1. AlV₂B₂ [Cmmm, orthorhombic]: MACE-MPA-0 (machine-learned potential) minimum optical phonon frequency ω_min at the Γ point (imaginary modes negative) 234.2 cm-1
2. AlPt₆Mg₅ [Immm, orthorhombic]: hybrid DFT (HSE06) calculated electronic band gap 0.00 eV
3. InGa₄P₂Bi₃ [Imm2, orthorhombic]: PET-MAD-S 1.6 (machine-learned potential) polycrystalline shear modulus in the Voigt-Reuss-Hill approximation 25.96 GPa, modulus of elasticity (Hill average) 65.76 GPa, isotropic Poisson ratio (VRH) 0.266, isotropic aggregate VP 3.544 km/s, transverse sound velocity vt of the polycrystalline aggregate 2.000 km/s, ΘD (elastic) 218.9 K
4. AlInTe₂ [I4/mcm, tetragonal]: DFT (r2SCAN) average volume per atom 32.2 Å^3/atom
5. Sn₆Ge₇Pb₃ [Pm, monoclinic], under 1 GPa: TASK DOS near EF (about ±0.4 eV) 0.126 states/eV per atom
6. CuPtWNb [Pmm2, orthorhombic], under 8 GPa: DFT (r2SCAN) DOS near EF (about ±0.2 eV) 0.628 states/eV per atom, Fermi-surface average of vF 4.210 10⁵ m/s
7. MoHf₄N₃ [P6₃/mmc, hexagonal]: LAK DOS near EF (about ±0.4 eV) 0.496 states/eV per atom
8. ScBiTe₃ [R3m, rhombohedral]: DFT (PBEsol) average volume per atom 30.5 Å^3/atom
9. LaSH [P6̄m2, hexagonal], under 12 GPa: TASK CBM effective mass 0.39 m_0
10. SnSi₃O₈ [C2, monoclinic]: DFT (r2SCAN) calculated min. direct gap 4.443 eV
11. IrLaH₆ [R3̄m, rhombohedral], using the LaCrH₆ cell parameters: DFT (r2SCAN) polycrystalline shear modulus in the Voigt-Reuss-Hill approximation 42.18 GPa, modulus of elasticity (Hill average) 105.2 GPa, C11 144.8 GPa, C12 38.42 GPa, C13 37.06 GPa, C33 113.4 GPa
12. LiFeO2 [I41/amd], spins up-down-up-down: MS0 (remark: doubtful: the cells may be in different spin or electronic states, so their differences needn't come from the stated change) DOS near EF (about ±0.4 eV) 0.210 states/eV per atom, maximum local spin moment 2.771 Bohr magnetons, total energy with respect to the ferromagnetically initialised state -280.6 meV per Fe atom; vs measured: LiFeO2 (tetragonal, I41/amd): ordered moment 4.5 μB (for Fe, 77 K)
13. Ni₇Fe [P6̄m2, hexagonal]: DFT (LDA) (remark: without LO-TO splitting) top zone-centre optical mode 319 cm-1
14. Pb₃Au₂ [P6₃/mmc, hexagonal], (0001) biaxial strain, ε = +1%: DFT (r2SCAN) unit-cell edge length a 4.802 Å, c-axis length 13.60 Å, theoretical density 12.41 g/cc, average nearest-neighbor distance 2.933 Å, distance from gold to the closest atom in its first coordination shell 2.843 Å, maximum first-shell bond length around gold 3.116 Å
15. TiNb4 [Fmmm]: MACE-MPA-0 (machine-learned potential) minimum optical phonon frequency ω_min at the Γ point (imaginary modes negative) 30.43 cm-1
16. Na₅RbAs₂ [Immm, orthorhombic]: DFT (r2SCAN) formation enthalpy -0.50 eV/atom
17. Ag₃CeSb₂ [P3̄m1, trigonal]: PBEsol+SOC net magnetic moment μ 0.15 μB per atom
18. AuPd₃Mg₄ [R3̄m, rhombohedral]: hybrid DFT (HSE06) average volume per atom 16.3 Å^3/atom
19. C₂H₈CdI₂N₄O₂ [P2₁/c, monoclinic]: DD-RSH-CAM calculated electronic band gap 5.51 eV
20. SbAsSe [P4/nmm, tetragonal]: mBEEF DOS near EF (about ±0.2 eV) 0.341 states/eV per atom
21. CsGeO6Br [P312]: AM05 C33 66.36 GPa, C44 12.81 GPa, isotropic Poisson ratio (VRH) 0.297, isotropic aggregate VP 4.565 km/s, transverse sound velocity vt of the polycrystalline aggregate 2.453 km/s, ΘD (elastic) 321.9 K
22. Hg₂Pb₂MgTe₅ [Imm2, orthorhombic]: TPSS calculated electronic band gap 0.64 eV
23. Ta₂LaGe₂ [I4/mmm, tetragonal], under biaxial strain of +1.5% in the (100) plane, other dimensions fixed: PET-OMAD-S (machine-learned potential) strain energy Es 5.978 meV/atom, mean in-plane normal stress in the tension-positive convention 3.231 GPa
24. Hf3IrPdIn3 [P-6], -1% biaxial strain in the (11-20) plane: DFT (r2SCAN) (remark: doubtful) strain energy Es 2.434 meV/atom